Simulation summary

Compound; Symmetry; Case; Theory; Remark; Result
C49 titanium disilicide; Cmcm; (001) surface plane, 8.9 Å film; PW91; -; density of states within about 0.2 eV of the Fermi energy 0.348 states/eV per atom
Ag2BaAs2; I4/mmm; (100) surface plane, 4.5 Å film; DFT (PBE); doubtful; density of states within about 0.2 eV of the Fermi energy 0.237 states/eV per atom
TiHf2N3; I4/mmm; (001) surface plane, 6.7 Å film; DFT (PBE); -; density of states within about 0.2 eV of the Fermi energy 0.412 states/eV per atom
hcp rhenium; -; -; DFT-LDA; -; density of states within about 0.2 eV of the Fermi energy 0.784 states/eV per atom
HfRh3; Pm-3m; (111) surface, 9.0 Å film; r2SCAN meta-GGA; -; density of states within about 0.2 eV of the Fermi energy 0.933 states/eV per atom
ThCr2Si2-type Pd2BaAs2; -; -; PW91; -; density of states within about 0.2 eV of the Fermi energy 0.447 states/eV per atom
MnPSe3; R-3; sheet, 1 layer; rev-vdW-DF2; not the ground state; "density of states within about 0.2 eV of the Fermi energy 0.412 states/eV per atom; degree of spin polarisation around EF 48.90 %; highest spin magnetic moment among all atomic sites 4.032 μ_B"
nickel disilicide (NiSi2); Fm-3m; (111) surface plane, 6.3 Å film; DFT (PBE); -; density of states within about 0.2 eV of the Fermi energy 0.465 states/eV per atom
ReVSi4; C2/m; (100) surface plane, 19.1 Å film; r2SCAN meta-GGA; -; density of states within about 0.2 eV of the Fermi energy 0.293 states/eV per atom
η-Sn4Au; Ccce; (001) surface plane, 9.8 Å film; vdW-DF; doubtful; density of states within about 0.2 eV of the Fermi energy 0.533 states/eV per atom
CdSnTe2; R-3m; -; DFT (PBEsol); -; "density of states within about 0.2 eV of the Fermi energy 0.278 states/eV per atom; avg. Fermi velocity vF 6.664 10⁵ m/s"
Pt2Al3; P-3m1; (0001) surface, 15.7 Å film; optB86b-vdW; -; density of states within about 0.2 eV of the Fermi energy 0.178 states/eV per atom
FeMgO2; R-3m; (11-20) surface plane, 5.9 Å film; DFT (PBEsol); doubtful; "density of states within about 0.2 eV of the Fermi energy 0.170 states/eV per atom; degree of spin polarisation around EF -92.98 %"
PbGe; F-43m; (110) surface plane, 9.1 Å film; AM05; doubtful; density of states within about 0.2 eV of the Fermi energy 0.174 states/eV per atom
MoTiN2; P-6m2; -; DFT (PBE); -; "density of states within about 0.2 eV of the Fermi energy 0.564 states/eV per atom; avg. Fermi velocity vF 2.738 10⁵ m/s"
γ-titanium aluminide; P4/mmm; (110) surface plane, 8.0 Å film; r2SCAN meta-GGA; -; density of states within about 0.2 eV of the Fermi energy 1.025 states/eV per atom